| Formula | Case | Functional | Remark | Result |
|---|---|---|---|---|
| clean (111) facet of Pt | reaction [C2H3O2]* + HfCl4 → Cl* + [C2H3O2]HfCl3* at a full inhibitor layer of acetic acid (bound by AcOH → C2H3O2* + ½ H2; 7.2 per nm²), supercell area of 1.67 nm² | rev-vdW-DF2//r²SCAN+rVV10 | not checked against measurements; an inhibitor lifts off the surface, over an unknown barrier; an unconfirmed saddle; includes a rearrangement of the surface | transition-state level, with the zero of energy at the separated reactants -0.42 eV |
| Al on N's site in a stack of amorphous HfO2 and amorphous SiO2 between TiN(001) electrodes with 1.7 more O per nm² | 2.3 Å from the electrode's outer plane at interface 1 (with the amorphous HfO2), at a site bonded to 5 Ti, 8.6×10¹³ per cm² | r2SCAN | one site in one model; the defect moves or rebonds away from this site; includes another atom's leaving its site; includes a wider rearrangement of the stack; not checked against measurements | formation energy at the electrode's Fermi level (against fcc Al and N2 molecules) 3.78 eV |